First-principles data

[HSE06] diamond cubic Si in Fd-3m, gold at a substitutional site (Au_Si), charge 0, spin 1/2, about C1 symmetry, nucleus: Si with 4 Si at 2.35 to 2.36 Å, 5.96 Å from the atom with the most spin (remark: not the lowest state that a search found; the ground state is unsure): Voronoi atomic spin population ρ = 0.030 electrons, local s-channel spin population (PAW-sphere projection) = 0.002 electrons, PAW-sphere p spin population of the atom = 0.010 electrons, atomic d spin population ρd (PAW sphere) = 0.002 electrons